Calculated properties

[r2SCAN+rVV10] rhombohedral Bi2Te3 (R-3m), interstitial H: distance from the H atom to its nearest neighbour, Te (charge +1) = 1.90 Å, distance from the H atom to its nearest neighbour, Bi (charge -1) = 1.84 Å
[DD-RSH-CAM] trigonal Te (P3121), H on Te's site: distance from the H atom to its nearest neighbour, Te (charge +1) = 1.71 Å, displacement of the H atom from the lattice site (charge +1) = 1.25 Å, distance from the H atom to its nearest neighbour, Te (charge -1) = 1.69 Å, displacement of the H atom from the lattice site (charge -1) = 1.24 Å
[DD-RSH-CAM] rhombohedral Sb2Te3, interstitial H: distance from the H atom to its nearest neighbour, Te (charge +1) = 1.90 Å, distance from the H atom to its nearest neighbour, Sb (charge -1) = 1.73 Å